At the DFT (r2SCAN) level, Mg4 O7 Zn3 in R-3m, rhombohedral (ε_biax = +2.4% in the (0001) plane) shows a lattice parameter a of 3.065 Å, a length of lattice vector c of 50.67 Å, a theoretical density of 4.900 g/cm^3, a mean nearest-neighbour (NN) spacing of 2.137 Å, a shortest bond length from Mg to its first coordination sphere of 2.123 Å and a maximum first-shell bond length around magnesium of 2.139 Å.

At the DFT (PBE) level, LaLuAl2O6 in I-42m shows a lattice parameter a of 5.288 Å, a length of lattice vector c of 7.544 Å, a theoretical density of 7.303 g/cm^3 and a mean nearest-neighbour (NN) spacing of 1.999 Å.

At the DFT (PBEsol) level, Ge5SiC2 in R3m (+1% biaxial strain in the (0001) plane) shows a lattice parameter a of 3.616 Å, a length of lattice vector c of 35.78 Å, a theoretical density of 5.106 g/cm^3, a mean nearest-neighbour (NN) spacing of 2.126 Å, a shortest bond length from C to its first coordination sphere of 1.981 Å and a maximum first-shell bond length around carbon of 2.168 Å.

At the rev-vdW-DF2 level, Pt4 Se5 Te3 in P3m1, trigonal shows a lattice parameter a of 3.900 Å, a length of lattice vector c of 20.20 Å, a theoretical density of 9.720 g/cm^3 and a mean nearest-neighbour (NN) spacing of 2.608 Å.

According to DFT (PBE), Cr1 Ni3 Se4 Tl2 in P-4m2, tetragonal has a lattice parameter a of 3.920 Å, a length of lattice vector c of 14.10 Å, a theoretical density of 7.304 g/cm^3, a mean nearest-neighbour (NN) spacing of 2.580 Å, a shortest bond length from Cr to its first coordination sphere of 2.421 Å and a maximum first-shell bond length around chromium of 2.772 Å.

According to DFT (r2SCAN), Al1 Ga1 In1 Sb3 in P1, triclinic (Cm ordering, 71% unlike pairs) has a lattice parameter a of 4.442 Å, a b-axis lattice constant of 6.296 Å, a length of lattice vector c of 7.697 Å, a theoretical density of 5.139 g/cm^3 and a mean nearest-neighbour (NN) spacing of 2.689 Å.

According to PBE+D3(BJ), In3GaSe4 in P3m1 has a lattice parameter a of 3.954 Å, a length of lattice vector c of 16.55 Å, a theoretical density of 5.408 g/cm^3 and a mean nearest-neighbour (NN) spacing of 2.612 Å.

At the DFT (r2SCAN) level, Ge2 Si2 Ti3 Zr1 in Pm, monoclinic (under an applied pressure of 16 GPa) shows a lattice parameter a of 4.997 Å, a b-axis lattice constant of 3.583 Å, a length of lattice vector c of 6.995 Å, a theoretical density of 6.165 g/cm^3, a mean nearest-neighbour (NN) spacing of 2.473 Å and a shortest bond length from Si to its first coordination sphere of 2.334 Å.

At the DFT (r2SCAN) level, Hf1 N2 W1 in P-6m2, hexagonal (ε_biax = +1.5% in the (0001) plane) shows a lattice parameter a of 2.989 Å, a length of lattice vector c of 5.693 Å, a theoretical density of 14.72 g/cm^3, a mean nearest-neighbour (NN) spacing of 2.198 Å, a shortest bond length from N to its first coordination sphere of 2.156 Å and a maximum first-shell bond length around nitrogen of 2.586 Å.

According to DFT (PBEsol), gold (Au) in Fm-3m, cubic has a lattice parameter a of 4.080 Å, a theoretical density of 19.27 g/cm^3, a mean nearest-neighbour (NN) spacing of 2.885 Å and a shortest distance between gold and a neighbouring atom of 2.885 Å. In experiments on it, a = 4.07 Å (fcc, 298 K) and the density is 19.32 g/cm³ (ccp, 293 K).

According to DFT (PBEsol), Al1 In1 O3 in R3, rhombohedral has a lattice parameter a of 5.254 Å, a length of lattice vector c of 13.63 Å, a theoretical density of 5.803 g/cm^3 and a mean nearest-neighbour (NN) spacing of 1.956 Å.

According to DFT (r2SCAN), Cd5 O6 Zn1 in P-3m1, trigonal has a lattice parameter a of 3.282 Å, a length of lattice vector c of 16.19 Å, a theoretical density of 7.953 g/cm^3, a mean nearest-neighbour (NN) spacing of 2.313 Å, a shortest bond length from Zn to its first coordination sphere of 2.207 Å and a maximum first-shell bond length around zinc of 2.207 Å.

According to DFT (PBEsol), Ga2 N1 P1 in Cm, monoclinic has a lattice parameter a of 12.91 Å, a b-axis lattice constant of 3.518 Å, a length of lattice vector c of 6.081 Å, a theoretical density of 4.981 g/cm^3, a mean nearest-neighbour (NN) spacing of 2.072 Å and an interaxial angle β in the conventional cell of 117.0 degrees.

According to DFT (PBEsol), Ba1 O8 Sr1 W2 in I-4, tetragonal (ε_biax = +2.25% in the (001) plane) has a lattice parameter a of 5.646 Å, a length of lattice vector c of 11.94 Å, a theoretical density of 6.288 g/cm^3, a mean nearest-neighbour (NN) spacing of 1.936 Å, a shortest bond length from O to its first coordination sphere of 1.796 Å and a maximum first-shell bond length around oxygen of 1.799 Å.

At the DFT (PBE) level, In1 P2 Tl1 in R3m, rhombohedral (ε_biax = +2% in the (11-20) plane) shows a lattice parameter a of 4.320 Å, a length of lattice vector c of 21.32 Å, a theoretical density of 5.599 g/cm^3, a mean nearest-neighbour (NN) spacing of 2.621 Å, a shortest bond length from P to its first coordination sphere of 2.612 Å and a maximum first-shell bond length around phosphorus of 2.685 Å.

At the r²SCAN+D3(BJ) level, Mo4 S3 Se5 in Cm, monoclinic (uniaxial strain ε = +0.5% along [010]) shows a lattice parameter a of 11.24 Å, a b-axis lattice constant of 6.538 Å, a length of lattice vector c of 7.439 Å, a theoretical density of 6.175 g/cm^3, a mean nearest-neighbour (NN) spacing of 2.452 Å and a shortest bond length from Mo to its first coordination sphere of 2.398 Å.

At the DFT-LDA level, Li2 O6 Sb1 Ta1 in R3, rhombohedral (ε_biax = -0.5% in the (0001) plane) shows a lattice parameter a of 5.058 Å, a length of lattice vector c of 13.66 Å, a theoretical density of 6.793 g/cm^3, a mean nearest-neighbour (NN) spacing of 1.942 Å, a shortest bond length from Sb to its first coordination sphere of 1.954 Å and a maximum first-shell bond length around antimony of 1.998 Å.

According to DFT-LDA, Ag2 O6 Si1 Te1 in R3, rhombohedral (ε_biax = +2.4% in the (0001) plane) has a lattice parameter a of 5.087 Å, a length of lattice vector c of 16.16 Å, a theoretical density of 6.429 g/cm^3, a mean nearest-neighbour (NN) spacing of 1.929 Å, a shortest bond length from Si to its first coordination sphere of 1.803 Å and a maximum first-shell bond length around silicon of 1.831 Å.

According to DFT (PBEsol), Tl2BiSbSe4 in C2/m (-1% biaxial strain in the (010) plane) has a lattice parameter a of 14.79 Å, a b-axis lattice constant of 4.227 Å, a length of lattice vector c of 7.197 Å, a theoretical density of 7.891 g/cm^3, a mean nearest-neighbour (NN) spacing of 2.949 Å and a shortest bond length from Se to its first coordination sphere of 2.868 Å.

According to DFT (PBEsol), zincblende gallium antimonide in F-43m, cubic has a lattice parameter a of 6.112 Å, a theoretical density of 5.570 g/cm^3 and a mean nearest-neighbour (NN) spacing of 2.647 Å. In the lab, it shows a = 6.1 Å (cubic) and a density of 5.6137 g/cm³ (single crystal, 298 K).

According to DFT (PBE), C2 Cd1 Pt1 in P4/nmm, tetragonal (under an applied pressure of 5 GPa) has a lattice parameter a of 3.920 Å, a length of lattice vector c of 6.922 Å, a theoretical density of 10.35 g/cm^3, a mean nearest-neighbour (NN) spacing of 1.767 Å, a shortest bond length from Cd to its first coordination sphere of 2.183 Å and a maximum first-shell bond length around cadmium of 2.183 Å.

At the DFT (PBE) level, STO (SrTiO3) in P6_3/mmc, hexagonal shows a lattice parameter a of 5.626 Å, a length of lattice vector c of 13.86 Å, a theoretical density of 4.810 g/cm^3, a mean nearest-neighbour (NN) spacing of 2.101 Å and a shortest distance between titanium and a neighbouring atom of 1.918 Å. In experiments on SrTiO3 (Pm-3m), the density is 5.11 g/cm³ (theoretical full density).

According to DFT (PBE), C5 Si4 Sn1 in P3m1, trigonal has a lattice parameter a of 3.193 Å, a length of lattice vector c of 13.14 Å, a theoretical density of 4.166 g/cm^3, a mean nearest-neighbour (NN) spacing of 1.909 Å, a shortest bond length from Sn to its first coordination sphere of 2.067 Å and a maximum first-shell bond length around tin of 2.213 Å.

According to DFT (PBEsol), Ni1 Ru1 Si2 in P4/mmm, tetragonal (under an applied pressure of 1.5 GPa) has a lattice parameter a of 2.902 Å, a length of lattice vector c of 5.501 Å, a theoretical density of 7.738 g/cm^3, a mean nearest-neighbour (NN) spacing of 2.448 Å, a shortest bond length from Si to its first coordination sphere of 2.425 Å and a maximum first-shell bond length around silicon of 2.916 Å.